DFT results

| crystal | space group | method | remark | m_e* [m_0] |
|---|---|---|---|---|
| MgGeTe2 | P63mc | DFT-LDA | - | 0.27 |
| CsYIn2Br6 | R3 | r²SCAN+SOC | - | 1.29 |
| Li2PbF6 (lithium hexafluoroplumbate(IV)) | P-31m | r2SCAN meta-GGA | - | 0.88 |
| Al2InGaTe2SeS | Cm | OFR2 | - | 0.34 |
| Mg6ZnSe3Te4 | R3m | r2SCAN meta-GGA | - | 0.19 |
| Al2B3P4As | R3m | TASK | - | 0.38 |
| RbLuIn2I6 | R3 | GGA-PBEsol | doubtful | 2.06 |
| La5YMo2O12 | P1 | HSE06 hybrid DFT | not the ground state | 1.81 |